First-principles data

the reaction SiBr2N(CH3)2* → SiBrN(CH3)2* + Br* on Si-terminated tetragonal WSi2(112); optB88-vdW//rev-vdW-DF2 (remark: not checked against measurements); reaction energy at infinite separation of the adsorbed species -0.18 eV
dissociative ionization of gaseous SiH3O into Si(O)H2 + H⁺ + 2 e⁻ by electron impact, parent molecule: siloxy radical; B2GP-PLYP-D3(BJ)//ωB97X-D3(BJ) (remark: not checked against measurements); thermodynamic energy threshold E_thr at 0 K 14.72 eV
Ga–As bond scission in Ga(OH)2(H2O)-AsH2, a molecular model of GaAs, via acidic hydrolysis with H3O⁺ in water, with 2 extra water molecules treated explicitly, 1 mol L⁻¹ etchant, via hydrolysis; B3LYP-D4/C-PCM (remark: this method missed its lab check; the metal has fewer neighbors than in many solids, so may react far more easily than its film; the metal may hold too few waters; ωB97M-V's barriers on metals are below measured ones); free energy difference at 25 °C between the two points that fix the ωB97M-V barrier (upper minus lower) 67.5 kJ/mol
an isolated pair of neutral Br and Mo atoms, lowest electronic state found, relative to the separate atoms; scalar-relativistic MP2 (remark: not checked against measurements); interatomic potential energy U(r) at r = 1 Å 181.2 eV; interatomic potential energy U(r) at r = 1.1 Å 116.8 eV; interatomic potential energy U(r) at r = 1.2 Å 75.82 eV; interatomic potential energy U(r) at r = 1.3 Å 48.94 eV; interatomic potential energy U(r) at r = 1.4 Å 31.08 eV; interatomic potential energy U(r) at r = 1.5 Å 19.45 eV
bond scission in SiH3I* yielding SiH3* + I* on TiSi2(111) (Strukturbericht C54, Si-terminated, 15.4 preadsorbed Si* per nm²), slab area 1.36 × 10⁻¹⁴ cm² per cell; optB88-vdW//rev-vdW-DF2 (remark: not checked against measurements; the surface itself rearranges; the layer rearranges into a lower form than its reference; the layer is metastable); reaction energy at infinite separation of the adsorbed species -1.69 eV
baddeleyite-type HfO2, Ti_Hf–H_i, charge +1, C1 symmetry, local vibrational mode: the highest of 2, mainly a stretch of O-H; r2SCAN; change in harmonic wavenumber upon deuteration at the defect's H site -978.5 cm⁻¹; harmonic isotopic frequency ratio ω_H/ωD (D substituted for the H atom of the defect) 1.376; harmonic wavenumber shift Δν for ¹⁸O-for-¹⁶O substitution at one oxygen atom 0.97 Å from the defect's hydrogen -11.0 cm⁻¹
bare W(110), one impact of a neutral 15 eV Ar atom, incident along the normal, aimed at a point 0.1 Å from the middle of the widest gap between the top atoms, on a line that passes 1.57 Å from W at the top and 1.73 Å from W at the top, slab at 0 K, at the moment of the greatest force on the projectile; r2SCAN molecular dynamics (remark: one trajectory, not a mean); net force on the projectile 19.8 eV/Å; separation between the projectile and its nearest W neighbour 1.91 Å; depth of the incident particle beneath the highest host atom (negative when above) -0.85 Å; projectile kinetic energy Ek 1.40 eV
WC (P-6m2), free-standing wire, 0.43 nm across and running along [2-1-10],, wire stoichiometry W2C2, 4 atoms in the 1D unit cell, temperature 300 K, axial current flow; RPBE on rescaled r2SCAN geometries (remark: not checked against measurements; partly reconstructed from the ideal cut); ballistic quantum conductance at ΔEF = -0.2 eV 2.00 G₀; ballistic quantum conductance at ΔEF = -0.1 eV 2.60 G₀; ballistic quantum conductance at ΔEF = +0.1 eV 3.00 G₀; ballistic quantum conductance at ΔEF = +0.2 eV 2.99 G₀
interstitial H near the a-SiO2/a-InGaZnO4 interface, distance to interface 2 = 1.9 Å, in a-InGaZnO4, CN(O) = 1 at q = +1, CN(Zn) = 1 at q = -1; HSE06 (remark: one site in one model; one charge is only metastable; the glass itself may hold the carrier; this method missed its lab check); Fermi level above the amorphous InGaZnO4 VBM at which charge states +1 and -1 have equal formation energy 3.36 eV; (+1/-1) charge transition level below the CBM of amorphous InGaZnO4 -0.74 eV; Fermi level above the amorphous SiO2 VBM at which charge states +1 and -1 have equal formation energy 4.53 eV; (+1/-1) charge transition level below the CBM of amorphous SiO2 2.95 eV
gas-phase reaction BiCl2 → BiCl + Cl; r2SCAN-D4//PBE0-D3(BJ) (remark: not checked against measurements; spin-orbit coupling is treated only roughly); bond dissociation energy at 298 K (as an enthalpy) 265.6 kJ/mol
A15 Mo3Si (Pm-3n); PBEsol (remark: not checked against measurements); (ħω_p)² 33.3 eV²
amorphous 1:4:1 indium-gallium-zinc oxide, O atom (bonded to 3 Ga and 1 Zn at 1.89 to 2.29 Å), pristine, quenched model 1; LAK on r2SCAN geometries (remark: such values missed their lab check; a learned potential made the glass); nuclear quadrupole coupling constant C_Q of ¹⁷O -4.11 MHz
gas-phase PH3⁺ formation via e⁻ + Ru(CO)4(PH3) → Ru(CO)4 + PH3⁺ + 2e⁻; ωB97M-V//ωB97X-D3(BJ) (remark: not checked against measurements); thermodynamic energy threshold E_thr at 0 K 11.04 eV
MoSi2 (I4/mmm), point defect Ag_Si; PBEsol (remark: not checked against measurements; may not be converged with the cell's size); formation energy above that of the most favorable Ag site, at the Mo-rich extreme where the formation energy of a native defect falls to zero 0.00 eV; formation energy above that of the most favorable Ag site, at the Si-rich extreme where the formation energy of a native defect falls to zero 3.70 eV; formation energy above that of the most favorable Ag site, for chemical potentials at the middle of their allowed range 0.00 eV
gaseous HfCl⁺, singlet, cation of: hafnium monochloride; B2GP-PLYP-D3(BJ)//ωB97X-D3(BJ); ΔE_elec(triplet − singlet) 0.21 eV
amorphous 3:1:2 indium-gallium-zinc oxide, Ga atom (neighbours O at 1.81, 1.85, 1.89 and 1.90 Å; nearest metal In at 3.29 Å), pristine, quenched model 5; LAK ΔSCF on r2SCAN geometries (remark: not checked against measurements; a learned potential made the glass); Ga 2p XPS binding energy shift vs. the mean over Ga atoms in the defect-free film -0.03 eV